With r2SCAN+rVV10, we obtain for the band of the antisymmetric C-H stretch of CH3 bonded to two Al (the higher in wavenumber of 2 such; one mode per cell) at the reacting site after the step O-SiMe3* + Al2Me6 → O-Al2Me5* + SiMe4 (earlier: SiMe3(NMe2) binds at O-H and loses NMe2 as HNMe2) on Q³ α-cristobalite SiO2(101) surface (4.9 SiOH nm⁻²) (1.6 nm² supercell) (remark: such values missed their lab check in r2SCAN+rVV10; the product may have lower forms) a wave number (harmonic) of 3136 1/cm, an anharmonic frequency (Morse estimate) of 3010 1/cm and a harmonic wavenumber with deuterium substituted for hydrogen of 2327 1/cm.